## HfNb<sub>2</sub>VC<sub>3</sub>N (P4/mmm)
DFT (r2SCAN) results
net magnetization: 0.00 μ_B/atom

## Y<sub>3</sub>Ga<sub>4</sub>Se (R-3m), spin-orbit: if heavy
DFT (r2SCAN) results
ρ(300 K) for 8 nm × 8 nm wire (r2SCAN, SOC-corrected where applicable): 64.1 μΩ·cm

## ScHf3N (Pmn21), (010) surface
DFT (r2SCAN) results
E<sub>vac</sub> − E<sub>F</sub>: 3.43 eV

## full-Heusler LuNi<sub>2</sub>Sn
linear response in r²SCAN results
electron-phonon coupling constant λ: 0.59

## sodium tantalate (R-3c), wavelength: 193
HSE06 with independent particles results
α<sub>HSE06</sub>(193 nm): 59.29 per μm
electronic contribution to the relative permittivity from HSE06 bands at the independent-particle level: 4.04
HSE06 Abbe number: 25.8

## Tl<sub>4</sub>TiSnO<sub>6</sub> (P2<sub>1</sub>/m)
r²SCAN+U results
calculated energy band gap: 1.66 eV

## cubic cadmium telluride
r²SCAN+rVV10 results
crystal density: 5.72 g/cm³
E<sub>hull</sub> (compound itself excluded from the hull): -292 meV atom⁻¹
cohesive energy: 2.42 eV atom⁻¹
experiment: density = 5.849 g/cm³, cohesive energy = 2.08 eV per atom (zincblende)

## Mg<sub>2</sub>CdZnTe<sub>4</sub> (Cm)
r²SCAN+rVV10 results
crystal density: 4.74 g/cm³
E<sub>hull</sub> (compound itself excluded from the hull): 12 meV atom⁻¹
cohesive energy: 2.85 eV atom⁻¹

## BiScO4 (Cmmm)
DFT (r2SCAN) results
calculated smallest direct band-gap energy E<sub>g</sub>,dir: 0.74 eV

## Mg<sub>2</sub>VCO<sub>2</sub> (I4/mmm)
DFT (r2SCAN) results
second-highest principal plasma energy divided by the highest: 1
solar absorptance α<sub>s</sub> (flat surface): 65 %
visible light transmittance of a film 200 nm thick: 0.00 %
LSPR quality factor −ε′/ε″ (λ = 555 nm): 0.00
reflectivity R(λ = 555 nm): 24 %
ΔR between polarizations at 555 nm: 1 points

## Nb6IrSi (F4132), (100) surface
DFT (r2SCAN) results
E<sub>vac</sub> − E<sub>F</sub>: 3.93 eV

## RaHfO3 (Pm-3m)
r²SCAN, harmonic results
lowest zone-centre optical mode frequency calculated with r2SCAN (negative if imaginary): 113 cm-1
ω<sub>max</sub>(Γ) (r2SCAN, no LO-TO splitting): 475 cm-1
ω<sub>min</sub> at cell-doubling q-points (r2SCAN, negative if imaginary): 77 cm-1
wavenumber of the largest imaginary mode at the r²SCAN level (written as negative, 0 if absent): 0 cm-1
maximum phonon wavenumber at the r2SCAN level: 776 cm-1
avg. phonon freq. (DFT, r2SCAN): 276 cm-1

## Mo<sub>3</sub>NiSi<sub>6</sub>P<sub>12</sub> (P31m), temperature: 300
Boltzmann equation in PET-MAD, on a structure that the potential relaxed and DFT didn't results
direction-averaged lattice thermal conductivity at 300 K from the phonon BTE with a machine-learning interatomic potential: 5.10 W m⁻¹ K⁻¹
MLIP-BTE lattice thermal conductivity κ<sub>L</sub> in the best-conducting direction at 300 K: 7.03 W m⁻¹ K⁻¹
lowest directional lattice thermal conductivity at 300 K from the Boltzmann transport equation with a machine-learning interatomic potential: 1.23 W m⁻¹ K⁻¹
lattice thermal conductivity anisotropy ratio κ<sub>max</sub>/κ<sub>min</sub> at 300 K (BTE, machine-learned potential): 5.74
Tr(κ<sub>L</sub>)/3 of the isotope-pure crystal at 300 K from the phonon Boltzmann equation with an ML interatomic potential: 5.20 W m⁻¹ K⁻¹
MLIP-predicted mean relative line width of the phonon modes at 300 K from the Peierls-Boltzmann equation: 1.04 %

## AgGaGeSe<sub>4</sub> (I-4), bands: hse06, direction: fastest, kelvin: 300, field: 100, length: 50, height: 0.55
ensemble Monte Carlo (on r²SCAN's valleys corrected by HSE06, with an input set by hand) results
remark: with an input chosen by hand
average electron velocity over the first 50 nm at 100 kV/cm: 2.80 10⁷ cm/s
electron drift mobility in the field direction from Monte Carlo simulation: 830 cm²/(V s)

## Zr<sub>3</sub>BeB<sub>5</sub> (P-62m), (10-10) face
DFT (r2SCAN) results
surface formation energy: 3.37 J/m2

## NbSe<sub>2</sub>I<sub>2</sub> (C2/m), (001) face
r²SCAN+rVV10 results
surface formation energy: 0.12 J/m2